Gd3NbO7 (space group C2221), at 10 GPa by DFT-PBEsol -> magnetic moment per atom 1.91 μB/atom
hexagonal Ni$_{3}$In$_{2}$Bi (space group P-6m2) by PBEsol+DMFT -> largest persistent d-electron local moment in the paramagnet 0.069 μ_B, maximum instantaneous local moment of a d shell 0.963 μ_B, quasi-particle mass in units of the bare band mass 1.302
cubic TaS$_{2}$ (space group Pa-3) by DFT-r2SCAN (remark: doubtful: it includes the strain energy of another functional's geometry) -> ΔE relative to P-6m2 428.9 meV/atom
orthorhombic Rh$_{5}$RuAl$_{6}$ (space group Cmmm) by DFT-r2SCAN -> cell length a 4.209 Å, b 12.61 Å, c 5.955 Å, mass per unit volume 8.168 g/cm^3, ⟨d$_{NN}$⟩ 2.565 Å
BeMnTe2 (space group I-42d) by PBEsol+DMFT -> largest persistent d-electron local moment in the paramagnet 4.808 μ_B, maximum instantaneous local moment of a d shell 4.829 μ_B
orthorhombic Ta$_{3}$B$_{4}$ (space group Immm), -1.2% biaxial strain in the (001) plane by MACE-MPA-0 (machine-learned potential) -> E(ε) − E(0) 6.432 meV/atom, average in-plane stress (tensile positive) -8.342 GPa
monoclinic Na$_{5}$AuCl$_{4}$ (space group C2/m) by DFT-r2SCAN (remark: doubtful) -> harmonic mean of the directional hole effective masses 0.985 m₀
rhombohedral ScTi$_{2}$AlO$_{6}$ (space group R3), on the lattice of ScTi2VO6 by DFT-PBEsol -> electronic DOS in a window of about ±0.2 eV centered on the Fermi energy 0.441 states/eV per atom, spin polarization around the Fermi energy 83.27 %, maximum spin magnetic moment on a single atom 0.845 μ_B